Calculated properties

Rb4SiO4 (space group P-1), -3% uniaxial strain along [100] by PBEsol -> energy relative to the unstrained cell 2.330 meV/atom, uniaxial stress, positive in tension -1.066 GPa